First-principles data

Hf2Ru3N5 in I4/mmm by GGA-PBEsol => magnetic moment 0.16 μB per atom
ordered CrP0.5As0.5 in P-6m2 by r²SCAN => magnetic moment 1.36 μB per atom
MnTe in P6_3/mmc by WC => magnetic moment 0.00 μB per atom
Bi2FeAlO6 in P4/mmm, at 6 GPa by GGA-PBEsol => magnetic moment 0.22 μB per atom
Na2LiNi3O6 in P-1, (010) in-plane biaxial strain of -3% by RPBE => magnetic moment 0.25 μB per atom
NiFe in Pm-3m by GGA-PBE => magnetic moment 1.77 μB per atom; vs lab value: Fe0.5Ni0.5 (alloy, Fm-3m): saturation moment per atom = 1.56 μB (single crystal, 300 K, disordered, volume magnetization)
KNaNiF4 in I4mm by GGA-PBEsol => magnetic moment 0.29 μB per atom
VPtTe4 in P2/m, (100) in-plane biaxial strain of -3% by DFT-LDA => magnetic moment 0.25 μB per atom
Fe2PtPd in I4/mmm by LAK => magnetic moment 1.75 μB per atom
LiMnS2 in C2/m by DFT-LDA (remark: not the ground state) => magnetic moment 0.00 μB per atom
W2Fe4ZnSn in R-3m, ferromagnetic (10-10) sheets with alternating magnetization by vdW-DF2 => magnetic moment 0.00 μB per atom
PbFe2SnO6 in P4/mmm by r²SCAN => magnetic moment 0.78 μB per atom
B2 CoSi by rSCAN => magnetic moment 0.45 μB per atom
MnZnS2 in Cm, +1% equibiaxial strain in (001), other strain components zero by GGA-PBE => magnetic moment 0.00 μB per atom
Ni3ZnN in Pm-3m, on the lattice of Ni3ZnC by DFT-LDA => magnetic moment 0.00 μB per atom
MoFeSn in P63/mmc, -3% biaxial strain in the (0001) plane by GGA-PBEsol => magnetic moment 0.00 μB per atom